First-principles data

hexagonal NiSbS2Te2 (P-6m2, No. 187) by PET-OMat-S (machine-learned potential) → mean atomic volume 25 Å³ per atom
tetragonal Hg2ZnSe3 (I-4m2, No. 119) by PBEsol → mean atomic volume 27 Å³ per atom
AuCu3-type YIn3 (Pm-3m, No. 221) by LDA (VWN) (remark: doubtful) → DOS near EF (about ±0.2 eV) 0.467 states/eV per atom, ⟨vF⟩ 6.688 10⁵ m/s
BaSrHf2O6 (P4/mmm) by r2SCAN → electron effective mass m* 0.48 m₀
Ga2NP (P3m1), -3% biaxial strain in the (0001) plane by LDA → DOS near EF (about ±0.2 eV) 0.099 states/eV per atom
orthorhombic Sc2ZrGeO7 (Cmc2_1, No. 36) by PBE (remark: doubtful) → direction-averaged hole mass mh (harmonic mean) 2.159 m₀
ScMn5Sn2C2 (I4/mmm), -0.75% biaxial strain in the (110) plane by PBE → mean atomic volume 14 Å³ per atom
trigonal VSe2 (P-3m1, No. 164) by PBE+D3(BJ) → formation energy -0.7 eV/atom